First-principles data

| Formula | Space group | System | Method | Remark | Surface energy [J/m2] |
|---|---|---|---|---|---|
| VRh3Ga2 | P4/mmm | (110) surface, 6.0 Å film | HSE12s | doubtful: it includes the strain energy of another functional's geometry | 1.9 |
| orthorhombic Al5CuPtSr(010) | Imm2 | 18.2 Å slab | SevenNet-0 (machine-learned potential) | - | 0.9 |
| rhombohedral CdSe2Te3Zn4(11-20) | R3m | 4.2 Å slab | PET-OMat-S (machine-learned potential) | - | 0.1 |
| orthorhombic Al5AsNP3(010) | Imm2 | 5.7 Å slab | PET-OMat-S (machine-learned potential) | - | 0.9 |
| Fr2ThI6 | P-3m1 | (10-10) surface, 7.3 Å film | PET-MAD-S 1.6 (machine-learned potential) | - | 0.1 |
| trigonal Al2InN4Sc(11-20) | P3m1 | 5.0 Å slab | DFT (PBEsol) | - | 1.7 |
| rhombohedral BiKTe2(10-10) | R-3m | 3.9 Å slab | r2SCAN meta-GGA | - | 0.4 |
| tetragonal AgAlLaY(110) | P4mm | 10.1 Å slab | HSE06 hybrid DFT | doubtful: it includes the strain energy of another functional's geometry | 1.0 |
| tetragonal BaC2Mn2(100) | I4/mmm | 8.9 Å slab | r2SCAN meta-GGA | doubtful: it includes the strain energy of another functional's geometry | 1.6 |
| CoPt2 | I41/amd | (001) surface, 22.9 Å film | r2SCAN+rVV10 | doubtful: it includes the strain energy of another functional's geometry | 2.7 |
| SnGeTe3 | Ima2 | (010) surface, 12.6 Å film | r2SCAN meta-GGA | doubtful: it includes the strain energy of another functional's geometry | 0.1 |
| Mg2RhNiSb2 | Ibam | (010) surface, 6.2 Å film | MACE-MPA-0 (machine-learned potential) | - | 0.4 |
| hexagonal GeHf4N2P(11-20) | P-6m2 | 6.6 Å slab | r2SCAN meta-GGA | - | 1.9 |
| tetragonal FeMn2Ni(100) | I-4m2 | 5.2 Å slab | MEAM (force field) | - | 1.9 |
| monoclinic AgSnTe3Y(100) | P2_1/m | 8.5 Å slab | DFT-LDA | doubtful: it includes the strain energy of another functional's geometry | 0.5 |
| BaPd2Ge | R-3m | (11-20) surface, 6.5 Å film | r2SCAN meta-GGA | - | 0.9 |
| tetragonal MgMoZr2(110) | P4/mmm | 9.6 Å slab | HSE06 hybrid DFT | doubtful: it includes the strain energy of another functional's geometry | 1.8 |
| rhombohedral AgBrO2Sr2(11-20) | R-3m | 4.0 Å slab | WC | - | 0.6 |
| monoclinic Ni7Zn3(100) | C2/m | 12.4 Å slab | optB88-vdW | doubtful: it includes the strain energy of another functional's geometry | 2.4 |
| tetragonal CoGe4Ir(101) | P4/mmm | 13.3 Å slab | DFT (PBEsol) | doubtful: the cells may differ in a second way, such as a distortion that only some of them made, so their differences needn't come from the stated change | 1.0 |
| Ba2AuN | R3m | (11-20) surface, 6.0 Å film | r2SCAN meta-GGA | - | 0.5 |
| hexagonal AsNiPZr2(11-20) | P6_3/mmc | 3.8 Å slab | HSE06 hybrid DFT | doubtful: it includes the strain energy of another functional's geometry | 1.7 |
| SrPdTe | P-6m2 | (11-20) surface, 6.9 Å film | HSE06 hybrid DFT | doubtful: it includes the strain energy of another functional's geometry | 0.7 |
| tetragonal Al2AuSc3(110) | P4/mmm | 7.2 Å slab | DFT (PBEsol) | - | 1.4 |
| orthorhombic RuV11(001) | Immm | 18.7 Å slab | HSE06 hybrid DFT | doubtful: it includes the strain energy of another functional's geometry | 2.9 |
| rhombohedral NaS2Sc(11-20) | R-3m | 5.6 Å slab | HISS | doubtful: it includes the strain energy of another functional's geometry | 1.0 |
| USbS | P4/nmm | (100) surface, 4.0 Å film | r2SCAN meta-GGA | doubtful: it includes the strain energy of another functional's geometry | 0.5 |
| cubic RuSeTe(001) | P2_13 | 9.2 Å slab | HSE06 hybrid DFT | - | 1.0 |
| VMnRuZn | F-43m | (110) surface, 8.3 Å film | BEEF-vdW | doubtful: it includes the strain energy of another functional's geometry | 1.9 |
| monoclinic BiCuO3(001) | P2_1/c | 12.6 Å slab | r2SCAN meta-GGA | - | 0.4 |
| orthorhombic Ca2O3Zn(001) | Immm | 14.5 Å slab | r2SCAN+D3(BJ)-ATM | - | 1.7 |
| cubic AlCo2Ru(110) | Fm-3m | 6.1 Å slab | HSE06 hybrid DFT | doubtful: it includes the strain energy of another functional's geometry | 2.3 |